O-transfer step from adsorbed CCO to the Rh(100) surface, CCO* → C2* + O* by harmonic transition-state theory on rev-vdW-DF2 (remark: this method missed its lab check on barriers) -> 200 °C forward rate constant, log10(k/s⁻¹) -14.1, 300 °C forward rate constant, log10(k/s⁻¹) -9.5, 400 °C forward rate constant, log10(k/s⁻¹) -6.3, base-10 logarithm of the per-site reverse rate constant in s⁻¹ at 300 °C and unit coverages -0.9
HCOOH* dissociation to HCO* + OH* on Ru(10-15) with 1.2 chd/nm² preadsorbed, 1.69 nm² cell, chd: 1,3-cyclohexadiene by harmonic transition-state theory on r2SCAN+rVV10//rev-vdW-DF2 (remark: the same calculation in rev-vdW-DF2 missed its lab check on clean surfaces' barriers) -> 200 °C forward rate constant, log10(k/s⁻¹) 8.5, 300 °C forward rate constant, log10(k/s⁻¹) 9.3, 400 °C forward rate constant, log10(k/s⁻¹) 9.9, base-10 logarithm of the per-site reverse rate constant in s⁻¹ at 300 °C and unit coverages 0.4